AM05 gives a sheet of Hf2N2IBr (two layers, parallel, I over Br) (remark: doubtful) an E<sub>vac</sub> − E<sub>VBM</sub> of 5.24 eV.
LDA gives a sheet of SnSb2Te4 (two layers, turned 180°, Te over a deeper Te) (remark: doubtful) an E<sub>vac</sub> − E<sub>VBM</sub> of 5.03 eV.
LDA predicts that a free-standing 2D crystal of BiAsSe<sub>2</sub>Te (two layers, turned 180°, Te over Se) (remark: doubtful) has an E<sub>vac</sub> − E<sub>VBM</sub> of 5.73 eV.
PBEsol+D3 gives a free-standing 2D crystal of ordered In<sub>0.5</sub>Ga<sub>0.5</sub>Te (two layers, parallel, Te over Te) (remark: doubtful) an E<sub>vac</sub> − E<sub>VBM</sub> of 5.17 eV.
HSE06@PBE gives a free-standing 2D crystal of PtS<sub>2</sub> (two layers, turned 180°, S over a deeper S) (remark: doubtful) an E<sub>vac</sub> − E<sub>VBM</sub> of 6.26 eV.
HSE03 predicts that a free-standing 2D crystal of GeSSe (remark: doubtful) has an E<sub>vac</sub> − E<sub>VBM</sub> of 6.32 eV.
r²SCAN predicts that a free-standing 2D crystal of MoSeTe (two layers, parallel, Te over Mo) (remark: doubtful) has an E<sub>vac</sub> − E<sub>VBM</sub> of 5.67 eV.
LDA gives a free-standing 2D crystal of MoTe<sub>2</sub> (two layers, turned 180°, Te over Mo) an E<sub>vac</sub> − E<sub>VBM</sub> of 4.96 eV.
PBE+D3(BJ) predicts that a free-standing 2D crystal of WS<sub>2</sub> has an E<sub>vac</sub> − E<sub>VBM</sub> of 5.65 eV.
PBE+D3(BJ) gives a sheet of WSSe (two layers, parallel, S over W) (remark: doubtful) an E<sub>vac</sub> − E<sub>VBM</sub> of 4.33 eV.
vdW-DF-C09 predicts that a free-standing 2D crystal of WSeTe (two layers, turned 180°, Te over a hollow) (remark: doubtful) has an E<sub>vac</sub> − E<sub>VBM</sub> of 5.50 eV.
PBE+D3(BJ) gives a free-standing 2D crystal of NiClBr (remark: doubtful) an E<sub>vac</sub> − E<sub>VBM</sub> of 5.91 eV.
PBE+D3(BJ) predicts that a free-standing 2D crystal of BiSbTe<sub>3</sub> (two layers, parallel, Te over Sb) (remark: doubtful) has an E<sub>vac</sub> − E<sub>VBM</sub> of 4.77 eV.
PBE+D3(BJ) gives a sheet of GaS (two layers, turned 180°, S over a hollow) an E<sub>vac</sub> − E<sub>VBM</sub> of 5.97 eV.
r²SCAN gives a free-standing 2D crystal of SnS<sub>2</sub> (two layers, parallel, S over a deeper S) an E<sub>vac</sub> − E<sub>VBM</sub> of 7.04 eV.
WC predicts that a sheet of TiSe2 has an E<sub>vac</sub> − E<sub>VBM</sub> of 6.10 eV.
PBE+D3 predicts that a free-standing 2D crystal of InS (two layers, turned 180°, S over a hollow) has an E<sub>vac</sub> − E<sub>VBM</sub> of 6.08 eV.
LDA predicts that a free-standing 2D crystal of SnSSe (two layers, turned 180°, S over S) (remark: doubtful) has an E<sub>vac</sub> − E<sub>VBM</sub> of 5.92 eV.
HSE06@PBE gives a free-standing 2D crystal of CdI<sub>2</sub> (two layers, parallel, I over a deeper I) an E<sub>vac</sub> − E<sub>VBM</sub> of 6.82 eV.
r2SCAN+rVV10 gives a free-standing 2D crystal of Ge<sub>2</sub>Sb<sub>2</sub>S<sub>5</sub> an E<sub>vac</sub> − E<sub>VBM</sub> of 5.52 eV.
r2SCAN+rVV10 gives a free-standing 2D crystal of ordered GaSe<sub>0.5</sub>S<sub>0.5</sub> (remark: doubtful) an E<sub>vac</sub> − E<sub>VBM</sub> of 6.25 eV.
PBE+D3(BJ) predicts that a free-standing 2D crystal of ZrSSe (two layers, turned 180°, S over Se) (remark: doubtful) has an E<sub>vac</sub> − E<sub>VBM</sub> of 5.79 eV.
PBE+D3(BJ) gives a free-standing 2D crystal of ScSbTe<sub>3</sub> (remark: doubtful) an E<sub>vac</sub> − E<sub>VBM</sub> of 4.43 eV.
PBE+D3(BJ) gives a sheet of LaLuGeI2 (two layers, parallel, I over Lu) (remark: doubtful) an E<sub>vac</sub> − E<sub>VBM</sub> of 4.34 eV.